First-principles data

When a pair made of a N self-interstitial and a N self-interstitial in GaN (gallium nitride) (charge +1, spin 1/2, about C1 symmetry, nucleus: Ga with 4 N at 1.91 to 1.96 Å, 2.45 Å from the atom with the most spin) is calculated with r2SCAN on HSE06 geometries, the ⁶⁹Ga quadrupole coupling constant is 20.6 MHz and the site spin magnetisation (Voronoi-cell integration) is 0.009 electrons.